Calculated properties

Q: What does PBEsol on r2SCAN geometries give for the (111) ISF in indium(III) antimonide (F4̄3m) (under 3% tensile strain along the plane's normal, counting the work against that constant stress) (remark: not checked against measurements)?
A: The planar fault energy is 29.5 mJ/m².

Task: estimate the r²SCAN result for (100) cleavage of ruthenium metal (Fm3̄m) (cut between atomic planes 1.89 Å apart).
Answer: broken-bond density 55.8 per nm² and constrained (uniaxial-strain) modulus M normal to the plane 502 GPa

Q: What does BEEF-vdW on rev-vdW-DF2 geometries give for an ordered monolayer of the amine C12H27N (R-NH2 → RNH2*, R = dodecyl) on clean monoclinic ZrO₂(1̄11) (2.25 molecules per nm², 1 per cell) (remark: not checked against measurements)?
A: The ΔE_rxn per molecule (vs uncoated surface + gas, negative if favourable) is -1.67 eV.

Task: estimate the harmonic transition-state theory on RPBE//rev-vdW-DF2 result for MoO₂(CH₃)I* + H* → MoO₂I* + CH₄* on Mo(321) (remark: only an estimate, as no saddle converged).
Answer: base-10 logarithm of the per-site forward rate constant in s⁻¹ at 200 °C and unit coverages -1.8, base-10 logarithm of the per-site forward rate constant in s⁻¹ at 300 °C and unit coverages 0.9, base-10 logarithm of the per-site forward rate constant in s⁻¹ at 400 °C and unit coverages 2.8 and log10 of the backward rate constant in site⁻¹ s⁻¹ at 300 °C and unit coverages 3.9

Task: estimate the transition-state theory on r2SCAN+rVV10 result for MoO2Cl2 adsorbed on a full inhibitor layer of trimethoxy(phenyl)silane (bound by SiPh(OMe)3 → SiC8H11O2* + CH3O*; 1.1 per nm²) on clean TiN(100) surface (1.78 nm² cell) (remark: not checked against measurements; its electronic state is in doubt; with estimated vibrations).
Answer: Arrhenius parameter Ea of molecular desorption at 400 °C 5.15 eV, log10 of the pre-exponential for desorption of the adsorbed molecule without reaction, in s⁻¹, at 400 °C 19.1, log10 of the first-order rate constant for molecular desorption in s⁻¹ at 250 °C -30.5, log10 of the first-order rate constant for molecular desorption in s⁻¹ at 400 °C -19.5 and log10 of the first-order rate constant for molecular desorption in s⁻¹ at 550 °C -12.4

Q: What does harmonic transition-state theory on r2SCAN+rVV10//rev-vdW-DF2 give for CH₃CHCH₂* + O* → CH₂CHCH₂* + OH* on Cu(111) (remark: the same calculation in rev-vdW-DF2 missed its lab check on barriers)?
A: The log10 of the backward rate constant in site⁻¹ s⁻¹ at 300 °C and unit coverages is 6.1.

Q: What does detailed balance with unit sticking on r2SCAN+rVV10//rev-vdW-DF2 give for MoO₂Br(ads) on Si-terminated MoSi₂(112), tetragonal phase (remark: the same calculation in rev-vdW-DF2 missed its lab check on binding energies; the surface itself rearranges)?
A: The log10 of the thermal desorption rate constant k_des in s⁻¹ at 200 °C is -36.5, the log10 of the thermal desorption rate constant k_des in s⁻¹ at 300 °C is -26.9 and the log10 of the thermal desorption rate constant k_des in s⁻¹ at 400 °C is -20.1.

Task: estimate the r2SCAN+rVV10 result for H₂S adsorbate on the clean (111) surface of aluminum (coverage 0.91 per nm², intact).
Answer: slab deformation energy 0.02 eV, energy cost of distorting the adsorbate from its free geometry to its adsorbed geometry 0.00 eV, interaction energy of the deformed adsorbate and surface -0.31 eV, ΔEc,nl on adsorption (nonlocal dispersion term) -0.13 eV, change in zero-point energy upon adsorption 0.05 eV and maximum adsorbate vibrational wavenumber (harmonic approximation) 2639 cm^-1

Task: estimate the ωB97M-V without VV10//ωB97X-D3(BJ) result for gaseous ReO3(OH) (name: hydroxotrioxorhenium).
Answer: μ_tot 3.15 D

Q: What does r2SCAN+rVV10 give for the reaction SiH3Cl(g) → SiH2Cl* + H* (dissociative adsorption) at the two atoms of the upper terrace's last dimer (bare Si and bare Si) on clean Si(001)-2×1 with rebonded SB steps (4.73 nm² cell) (remark: this method missed its lab check on barriers; the steps were kept buckled, though a level form with spins is lower in some methods)?
A: The activation barrier from the adsorbed state is 0.08 eV, the TS energy vs. separated reactants is -0.28 eV, the activation energy of the reverse reaction is 1.90 eV and the Ea,overall (largest energy increase from any state to a later one) is 0.08 eV.

Q: What does r²SCAN give for the 10 O atoms (those within 4 Å of the defect) at an O vacancy (charge +2; the missing O was bonded to 1 In and 2 Ga; nearest metals Ga at 1.6 Å, Ga at 2.1 Å, In at 2.3 Å, In at 3.3 Å and Zn at 3.6 Å) in a-InGaZnO₄ model prepared by cooling at 270 K/ps (remark: not checked against measurements; a learned potential made the glass; includes a lasting rearrangement of the glass; without the cell's charged background, about 0.2 eV higher per unit of positive charge)?
A: The mean initial-state O 1s core-level shift (CLS) in binding energy vs. the same atoms without the defect is 0.29 eV.

Task: estimate the r2SCAN+rVV10 result for single Rh atom on unsupported 1H-phase MoTe₂ monolayer with one substitutional O at an upper-face Te site (at its deepest site).
Answer: minimum Rh–Te distance 2.53 angstrom